Simulation summary

crystal & system & method & result \\
\hline
gaseous TeHCl⁻ & doublet, anion of: chlorohydridotellurium & ωB97X-D3(BJ) & internuclear separation R(Te–H) 1.649 Å; internuclear separation R(Te–Cl) 2.885 Å; Cl-Te-H bond angle 83 degrees \\
gaseous TeH(SMe) & - & PBE0-D3(BJ) & r(Te-H) between the central atom and the ligand 1.667 Å; r(Te-S) between the central atom and the ligand 2.366 Å; IAO charge on the central Te 0.15 e; net Bader charge on the Te center 0.47 e \\